With r2SCAN, we obtain for Ti5AlGe3 (titanium aluminum germanide) (P63/mcm) a magnitude of the Al quadrupole coupling constant of 1.64 MHz and an Al NQR frequency ν_NQR (highest line) of 0.491 MHz. With r2SCAN, we obtain for the Sr-Ni-Sn compound SrNi2Sn (P63/mmc) a magnitude of the Ni quadrupole coupling constant of 12.5 MHz, a Ni NQR frequency ν_NQR (highest line) of 6.23 MHz, a Vzz at the Sn nucleus of 21.7 ×10²¹ V/m² and a tin electric field gradient (EFG) asymmetry parameter of 0.00. With r2SCAN, we obtain for LiScPaS4 (Imma) a magnitude of the Sc quadrupole coupling constant of 2.20 MHz and a Sc NQR frequency ν_NQR (highest line) of 0.471 MHz. Calculations on Ac2NiCoO6 (actinium nickel cobalt oxide) (R-3) with r²SCAN+U yield a magnitude of the O quadrupole coupling constant of 6.86 MHz and an O NQR frequency ν_NQR (highest line) of 2.05 MHz. Calculations on BaIn2Te4 (barium indium telluride) (Cccm) with r²SCAN+rVV10 yield a magnitude of the In quadrupole coupling constant of 53.4 MHz and an In NQR frequency ν_NQR (highest line) of 8.66 MHz. Calculations on the Y-Pd-Bi compound Y4PdBi (P21/m) with r2SCAN yield a magnitude of the Bi quadrupole coupling constant of 209 MHz and a Bi NQR frequency ν_NQR (highest line) of 34.8 MHz. Calculations on RaAg2O4 (radium silver oxide) (I41/a) with r2SCAN yield a magnitude of the O quadrupole coupling constant of 8.48 MHz and an O NQR frequency ν_NQR (highest line) of 2.31 MHz. Calculations on the La-Co-Cu-Ga compound La2CoCuGa (P21/m) with r2SCAN yield a magnitude of the Cu quadrupole coupling constant of 16.0 MHz, a Cu NQR frequency ν_NQR (highest line) of 8.88 MHz, a Vzz at the Ga nucleus of 4.80 ×10²¹ V/m², a gallium electric field gradient (EFG) asymmetry parameter of 0.81, a magnitude of the Ga quadrupole coupling constant of 19.8 MHz and a Ga NQR frequency ν_NQR (highest line) of 11.0 MHz. With r²SCAN+rVV10, we obtain for CsCu2Br3 (cesium copper bromide) (Cmcm) a magnitude of the Cu quadrupole coupling constant of 11.9 MHz and a Cu NQR frequency ν_NQR (highest line) of 6.18 MHz. Calculations on BiZrGe2O8 (I-4m2) with r2SCAN yield a magnitude of the Zr quadrupole coupling constant of 11.5 MHz and a Zr NQR frequency ν_NQR (highest line) of 3.44 MHz. Calculations on NaNbO2F2 (P21/c) with r2SCAN yield a magnitude of the Nb quadrupole coupling constant of 38.2 MHz and a Nb NQR frequency ν_NQR (highest line) of 6.07 MHz. Calculations on the Ca-V-Rh compound CaVRh2 (P4/mmm) with r2SCAN yield a magnitude of the V quadrupole coupling constant of 1.06 MHz, a V NQR frequency ν_NQR (highest line) of 0.227 MHz, a Vzz at the Rh nucleus of -3.37 ×10²¹ V/m² and a rhodium electric field gradient (EFG) asymmetry parameter of 0.00.